Computed values

r2SCAN predicts that a neutral Ca vacancy defect (v_Ca) in Ba₂CaPd₃O₆ in No. 69 (calcium-rich environment) has a formation energy of the unrelaxed defect of 7.71 eV and a change in total magnetic moment of 2 μ_B. HSE06 predicts that Ca migration by the interstitial mechanism in SiC (3C, charge +2) (remark: this method missed its lab check) has an energy barrier for migration in three dimensions of 1.46 eV. HSE06 predicts that the Zr-Hf pair (Zr_Al–Hf_Al) in alpha-Al₂O₃ in No. 167 (remark: some electrons of Hf_Al–Zr_Al(-3) may be the host's own) has an E(2-/3-) - E_VBM of 8.03 eV and an E_CBM - E(2-/3-) of 0.08 eV. HSE06 gives Hg-site La (La_Hg) in HgIn₄P₄S in No. 160 an E(1+/0) - E_VBM of 1.17 eV and an E_CBM - E(1+/0) of 0.00 eV. r²SCAN with HSE06 band edges predicts that an Al-on-Ga antisite (Al_Ga) in CuAu-ordered GaAlN₂ in No. 115 (in the growth regime where the defect forms most readily) has a formation energy with the Fermi level at midgap of -0.03 eV. r2SCAN gives a neutral Li vacancy defect (v_Li) in α-Li₂O (lithium-rich environment) a formation energy of 3.86 eV. r²SCAN with HSE06 band edges predicts that S vacancy in Mg4HgS5 in R3m (site 3a at 0 0 0.95, in the growth that favours it most) (remark: further charges may be stable) has a defect formation energy at the valence band maximum (q = +2) of -0.24 eV, a defect formation energy at the valence band maximum (q = +1) of 0.81 eV, a defect formation energy at the valence band maximum (q = 0) of 0.85 eV, a defect formation energy at the valence band maximum (q = -1) of 2.90 eV and a defect formation energy at the valence band maximum (q = -2) of 4.83 eV. r2SCAN predicts that the IrAs₃ (110) surface in No. 204 (half a layer of As termination above 2 As, from the bulk band edges) has an E_vac − E_VBM of 4.40 eV. r²SCAN+rVV10 gives the (001) surface of CaYAuTe3 in P21/m (ending in 2 Te over Y) a change in distance of the outermost Te atoms from the slab midplane on relaxation of 0.09 Å. r2SCAN gives the (100) surface of LiAlSi in F-43m (ending in half a plane of LiAl over Si) a mean surface energy γ of 1.43 J/m² and a mean tensile surface stress averaged over in-plane directions of 0.8 N/m. r²SCAN with HSE06 band edges predicts that C on N's site in AlN in Fm-3m (in the growth that favours it most) (remark: further charges may be stable) has a formation energy with the Fermi level at midgap of 0.37 eV. r²SCAN+rVV10 gives the Bi₂Sn₃Te₆ (0001) surface in No. 166 (Te termination above Bi) a work of cleavage of 19.3 meV/Å² and a half the trace of the surface stress tensor (tensile positive) of 0.1 N/m.